Simulation summary

Crystal	System	Method	Remark	Result
baddeleyite-type hafnium oxide	(N_i + N_i) complex, charge +2, at a 3-fold site of O, C1 symmetry, local vibrational mode: the 3rd highest of 4	DFT-r2SCAN	-	KE(N)/KE(mode) for one of the defect's two N atoms 0.70; mode kinetic energy fraction on O at 1.35 Å from the defect's N 0.19; mode kinetic energy fraction on O at 1.31 Å from the defect's N 0.09
gallium nitride	Sn_Ga, q = +1	DFT-r2SCAN	-	separation between the tin atom and each of its 3 nearest nitrogen atoms 2.04 angstrom; longitudinal force constant Φ_L(Sn–N) for the 3 N atoms nearest to Sn 12.8 eV/Å²; separation between tin and its 4th closest neighboring nitrogen atom 2.06 angstrom; spring constant along the line from tin to the 4th closest nitrogen atom 11.9 eV/Å²
MoF6 adsorbed on the bare (0001) facet of Co	molecular adsorbate, areal density 1.19 nm⁻²	rev-vdW-DF2	at best metastable, as a reacted form is lower in r2SCAN+rVV10	shortest bond from adsorbate F to surface Co 2.06 angstrom
silicon	(Zn_Si + S_Si) complex, charge 0, atom: Si with 1 S at 2.34 Å and 3 Si at 2.35 to 2.37 Å, 2.3 Å from the defect	PBEsol ΔSCF on r2SCAN geometries	such values missed their lab check; one k-point can split like atoms by about 0.3 eV; the frozen core may make Si's shifts 10 to 20% too large; less sure, as charge may have moved towards the hole	ΔE_B(Si 2p) relative to the perfect crystal 0.90 eV